First-principles data

1. diniobium carbide (Nb$_{2}$C) (Pnma): GGA-PBE enthalpy of formation -0.5 eV per atom; vs expt.: Nb2C (phase not stated): formation enthalpy = -190 kJ/mol, or -0.65641 eV/atom (298 K)
2. alpha-strontium metasilicate (C2/c): LDA enthalpy of formation -3.4 eV per atom; vs expt.: formation enthalpy = -1633.9 kJ/mol (298 K)
3. sulvanite copper niobium selenide: BEEF-vdW enthalpy of formation -0.5 eV per atom
4. ScF3 (Pm-3m): BEEF-vdW enthalpy of formation -4.1 eV per atom; vs expt.: formation enthalpy = -1585.3 kJ/mol (ReO3 type, 298 K)